First-principles data

* PtPdSe4 (P2/m), neutral Pt vacancy, 24-atom cell, from the pure elements: rVV10 (remark: doubtful: the cell, or its vacuum, may be too small for this result) E_f 2.22 eV
* Si3CGe2 (P3m1, trigonal), point defect v_Si^{0} (next to 1 C), 24-atom cell, from the pure elements: GGA-PBEsol E_f 1.64 eV